SG4 predicts that Cd4ZnHgSe6 (Cm) (remark: doubtful: the gap is so narrow that the bands may be inverted) has a conduction-band effective mass of 0.03 m_e.

PBEsol gives MgCd2STe2 (Cm) a conduction-band effective mass of 0.11 m_e.

r2SCAN gives Rb2TiCl4Br2 (I4/mmm) (remark: doubtful) a conduction-band effective mass of 2.42 m_e.

r2SCAN gives LaYO2H2 (P-4m2) (1 + 1 superlattice) (remark: doubtful) a conduction-band effective mass of 0.64 m_e.

LMBJ predicts that ScInAl2N4 (P-4m2) has a conduction-band effective mass of 0.37 m_e.

M11-L predicts that LiCaCoH6 (F-43m) has a conduction-band effective mass of 0.85 m_e.

PBEsol gives MgCdHgS3 (P3m1) a conduction-band effective mass of 0.10 m_e.

PBEsol gives RbZnCdBO3Cl2 (R3) a conduction-band effective mass of 0.52 m_e.

LDA predicts that Ir4SO3Cl4 (P3m1) (remark: doubtful: it relaxed to a cell whose proportions differ from the given one's by over 8%) has a conduction-band effective mass of 0.77 m_e.

LDA gives Li2TlPBr6 (R-3) a conduction-band effective mass of 0.53 m_e.

HLE17 gives BeMgSe2 (I-42d) a conduction-band effective mass of 0.25 m_e.

PBEsol predicts that Ag3NbO4 (Imm2) has a conduction-band effective mass of 0.49 m_e.

r2SCAN predicts that RaPbSO6 (P312) has a conduction-band effective mass of 0.43 m_e.

LDA gives Zr3TiN4O2 (Cm) (remark: doubtful) a conduction-band effective mass of 0.90 m_e.

r2SCAN predicts that NaGeP (R3m) has a conduction-band effective mass of 0.29 m_e.

GAM predicts that Al2Cu2S2TeSe (Cm) (remark: doubtful) has a conduction-band effective mass of 0.22 m_e.

rSCAN predicts that Mg2Hg4SeS5 (Cm) has a conduction-band effective mass of 0.11 m_e.

PBEsol gives ZrSi5C6 (R3) a conduction-band effective mass of 0.46 m_e.

r2SCAN-L predicts that Hf4Ir4BiSb3 (P-43m) has a conduction-band effective mass of 0.12 m_e.

PBEsol predicts that Ca4N2HI (R-3m) has a conduction-band effective mass of 0.70 m_e.

LDA predicts that AsVO4 (I41/amd) has a conduction-band effective mass of 0.71 m_e.

TASK gives SnGe4Se4Te (R3m) a conduction-band effective mass of 0.22 m_e.

TASK predicts that K2CaPbBr6 (R3) has a conduction-band effective mass of 1.28 m_e.

r2SCAN predicts that Ag2GeS2Te (Cmc2_1) has a conduction-band effective mass of 0.13 m_e.

GLLB-SC gives MgCdHgZnSe4 (Pm) a conduction-band effective mass of 0.12 m_e.

PBEsol gives CsAgMgTe2 (I-4m2) a conduction-band effective mass of 0.17 m_e.

mTASK predicts that RbNaAg4Au2S4 (C2/m) has a conduction-band effective mass of 0.57 m_e.

TM predicts that RbInO2 (R3m) has a conduction-band effective mass of 0.29 m_e.

r2SCAN gives Au3TaTe4 (P-43m) (remark: doubtful) a conduction-band effective mass of 0.81 m_e.

MS0 predicts that LuSb2O4Cl (P4/mmm) has a conduction-band effective mass of 0.27 m_e.

optPBE-vdW gives CaZrTeO6 (P312) a conduction-band effective mass of 0.56 m_e.

HSE12s predicts that barium triselenide (BaSe3) (Cmcm) has a conduction-band effective mass of 0.34 m_e.